Computed values

formula	space group	case	theory	tensile surface stress τ averaged over in-plane directions [N/m]
EuSn3(111) surface	Pm-3m	terminated by EuSn3 over EuSn3	r²SCAN	0.5